{"formula": "AlCl3* dissociation to AlCl2* + Cl* on the (100) face of Al-terminated RuAl carrying 2.5 acetylacetonate per nm²", "case": "1.61 nm² cell, acac: acetylacetonate", "xc": "RPBE//rev-vdW-DF2", "remark": "the saddle has no imaginary mode on a rigid slab", "activation barrier from the adsorbed reactant [eV]": 0.32}
{"formula": "4H-SiC", "sg": "P63mc", "case": "F on C's site next to vanadium (V, which isn't a vacancy) on Si's site, 4H polytype, charge -1, spin 3/2, on the hexagonal site of Si and the quasi-cubic site of C, about Cs symmetry, nucleus: F with 1 Si at 1.62 Å and 1 V at 1.97 Å, part of the defect, 1.97 Å from the atom with the most spin", "xc": "PBEsol on HSE06 geometries", "net spin on the atom (in its Voronoi cell) [electrons]": 0.077}
{"formula": "LaCl3 in its bulk form", "sg": "P63/m", "case": "etch reaction LaCl3(s) + PEt3(g) → LaCl3(PEt3)(g)", "xc": "rev-vdW-DF2//r²SCAN+rVV10", "remark": "only r2SCAN+rVV10 has a lab check's verdict", "overall reaction energy per atom removed [eV]": 1.91}
{"formula": "rock-salt BaO with 2 Ca for Ba in 16 formula units", "case": "one quasi-random cell, stress-free, space group Fmm2, pseudocubic axes a ≤ b ≤ c, single domain at 0 K and fixed strain", "xc": "DFT (PBEsol)", "remark": "the same calculation in r2SCAN+rVV10 missed its lab check; a very soft mode makes the permittivity uncertain along one axis; functionals disagree on whether it's polar; the cell is polar, so this may be a frozen ferroelectric's response", "mean static permittivity": 232, "static permittivity along a": 328, "static permittivity along b": 328, "static permittivity along c": 39.6}
{"formula": "amorphous multicomponent oxide with In, Ga and Zn cations in a mole ratio of 1:4:1", "case": "O atom (bonded to 2 In and 1 Ga; 3.13 Å from the defect) at an O vacancy holding two H (charge 0; as two H on metals; the missing O was bonded to 3 Ga; nearest metals Ga at 2.1 Å, Ga at 2.3 Å, Ga at 2.9 Å, Zn at 3.0 Å and Ga at 3.2 Å)", "xc": "r2SCAN meta-GGA", "remark": "such values missed their lab check; a learned potential made the glass; includes a lasting rearrangement of the glass", "quadrupole coupling C_Q of ¹⁷O [MHz]": 5.50, "field-gradient asymmetry η": 0.13}
{"formula": "bixbyite In2O3", "sg": "Ia-3", "case": "La on In's site, C2-symmetric In site, charge +2, no free-carrier scattering, 1e20 defects/cm³, 300 K, relaxation-time approximation", "xc": "r²SCAN + T-matrix and Boltzmann transport", "remark": "this method missed its lab check on dopants that give free carriers; the defect's scattering is probably a little low; rough, as an atom is too loosely held to be harmonic", "phonon frequency (below which 50% of the heat is carried) [THz]": 1.7, "phonon mean free path (below which 50% of the heat is carried) [nm]": 56}
{"formula": "rhodium silicide", "sg": "Pnma, #62", "case": "one excess Cl atom, having taken the site of one Si, which it pushed off", "xc": "LAK + defect scattering theory", "remark": "not checked against measurements; only the initial slope, as a whole at.% may add far less; less reliable, as a host atom has left its site; may depend on the cell's size", "residual resistivity in the dilute limit (averaged over directions) [μΩ cm per at.%]": 244}
{"formula": "HfZrO4", "sg": "Pc", "case": "vacancy of O next to a vacancy of Zr, on the O site with 2 Hf + 1 Zr neighbours at a mean 2.11 Å, net spin 1 μB at charge +1 and 0 μB at charge 0, in a metastable form at charge 0", "xc": "HISS", "mass-weighted displacement ΔQ between the charge states (+1/0) [amu^½ Å]": 2.85, "largest displacement of an atom between the charge states (+1/0) [Å]": 0.26}
{"formula": "amorphous In-Ga-O with In:Ga = 2:1", "case": "O atom (bonded to 3 In at 2.06 to 2.15 Å), defect-free, quenched sample 6", "xc": "r²SCAN with semicore states", "remark": "such values missed their lab check; a learned potential made the glass", "quadrupole coupling C_Q of ¹⁷O [MHz]": 3.73}
{"formula": "(100) surface of Si0.5Ge0.5 whose dimers each carry OH on silicon and H on germanium, on alternate sides of the row", "case": "etch step (*GeH)(*Si)2Si(OH) + HF(g) + HF(g) → (*GeH)(*Si)SiF(OH) + *SiH + HF(g) (HF breaking the Si-Si back bond, with a second HF as the proton's relay), at the Si that starts bonded to O at 1.66, Si at 2.35, Si at 2.36 and Ge at 2.47 Å, whose 2.35 Å bond breaks, 1.22 nm² cell", "xc": "transition-state theory on rev-vdW-DF2//r²SCAN+rVV10", "remark": "r2SCAN+rVV10 missed its lab check on barriers; one random arrangement of the alloy", "log10 of the rate constant of crossing the barrier in s⁻¹ (from the adsorbed state, 25 °C)": -8.2, "log10 of the rate constant of crossing the barrier in s⁻¹ (from the adsorbed state, 250 °C)": 0.6, "log10 of the rate constant of crossing the barrier in s⁻¹ (from the adsorbed state, 600 °C)": 5.4}
{"formula": "wurtzite ZnO", "sg": "P63mc", "case": "Na on Zn's site next to S on O's site, charge 0, spin 1/2, about C3v symmetry, nucleus: Zn with 4 O at 1.98 Å, 3.15 Å from the atom with the most spin", "xc": "HSE06 hybrid DFT", "remark": "this charge is never the stable one; the isotropic part lacks core polarization", "isotropic ⁶⁷Zn hyperfine coupling a [MHz]": -8.16, "axial ⁶⁷Zn hyperfine coupling b (A∥ = a + 2b) [MHz]": 0.14}
{"formula": "beta-Ga2O3", "sg": "C2/m", "case": "Hf on Ga's site next to a vacancy of Ga, on the Ga site with 4 O neighbours at a mean 1.84 Å and the Ga site with 4 O neighbours at a mean 1.84 Å, net spin 1 μB at charge -1 and 0 μB at charge -2, in a metastable form at charge -1", "xc": "HISS", "remark": "it has rearranged away from the named sites; one charge is never the lowest (negative U); the host also self-traps holes; such values missed their lab check", "vertical emission energy if radiative (hole capture at charge -2) [eV]": 0.70, "vertical photoionization energy (hole release from charge -1) [eV]": 3.65}
{"formula": "gallium antimonide", "case": "S_Sb, charge +1, no free-carrier scattering, 1e20 defects/cm³, 300 K, relaxation-time approximation", "xc": "PBEsol (partly with r²SCAN force constants) + T-matrix and Boltzmann transport", "remark": "the same calculation in r2SCAN missed its lab check on dopants that give free carriers; the defect's scattering is probably a little low; the host's gap nearly or wholly closes in this functional", "phonon frequency (below which 50% of the heat is carried) [THz]": 1.1, "phonon mean free path (below which 50% of the heat is carried) [nm]": 450}
{"formula": "H-saturated Ge(111) (one H bonded to each top Ge atom) after 9.6 H per nm² has been adsorbed", "case": "removal of one surface atom as GeH2(g), 1.25 nm² cell", "xc": "rev-vdW-DF2//r²SCAN+rVV10", "remark": "not checked against measurements; a rebuilt layer, which a real surface needn't reach; an upper bound", "removal energy (at the easiest site found, with any ligands taken from the surface) [eV]": 2.01}
{"formula": "α-cristobalite SiO2(101) with a single-silanol density of 4.9 nm⁻²", "case": "band of the C-C stretch of CH3 bonded to C (mixed with the symmetric N-C stretch of CH2 bonded to C and N; rock of CH3 bonded to C; the higher in wavenumber of 2 such; 5 modes per cell) at the reacting site after the step O-H* + Hf(NEt2)4 → O-Hf(NEt2)3* + HNEt2, 1.6 nm² cell", "xc": "DFT (PBEsol)", "remark": "not checked against measurements; the product may have lower forms", "infrared intensity (per cell, field normal to the surface) [km/mol]": 93}
{"formula": "HCO adsorbed on Ir(111) precovered with 1.9 (EtCp) per nm²", "case": "1.61 nm² cell", "xc": "r²SCAN+rVV10//rev-vdW-DF2", "remark": "the same calculation in rev-vdW-DF2 missed its lab check on clean surfaces; the clean surface's cell may differ in width", "change in adsorption energy from the clean surface (positive if weaker) [eV]": 0.13}